BiCoIrO6 (space group P42nm); r²SCAN+U; formation energy -1.08 eV per atom
CaBe2Ge2-type NdNi₂As₂; r²SCAN; formation energy -0.89 eV per atom
La6NiGe2S14 (space group P3); r²SCAN; formation energy -1.84 eV per atom
CeYbS₃ (space group No. 63); r²SCAN; formation energy -2.28 eV per atom
Sr2DyMoO6 (space group P21/c); r²SCAN+U; formation energy -3.09 eV per atom
FeNF2 (space group C2/m); r²SCAN+U+rVV10; formation energy -1.80 eV per atom
HgCdO₂ (space group No. 12); r²SCAN; formation energy -0.85 eV per atom
SrCa₂V₂O₈ (space group No. 148); r²SCAN; formation energy -3.12 eV per atom
LiScO₂ (lithium scandium oxide) (space group No. 141); r²SCAN; formation energy -3.25 eV per atom
Ca[B(OH)4]2 (space group P-1); r²SCAN+rVV10; formation energy -1.78 eV per atom
Cu₆Zn₃As₄S₁₂ (space group No. 146); r²SCAN; formation energy -0.43 eV per atom
SnV₂WO₈ (space group No. 65); r²SCAN+U; formation energy -2.25 eV per atom
P₂S₇ (space group No. 2); r²SCAN+rVV10; formation energy -0.17 eV per atom
VO₂F (vanadium dioxide fluoride) (space group No. 9); r²SCAN; formation energy -2.64 eV per atom
TlHg5Cl11 (space group C2/m); r²SCAN+rVV10; formation energy -0.90 eV per atom
Cs3Y2Br9 (space group R-3c); r²SCAN+rVV10; formation energy -2.17 eV per atom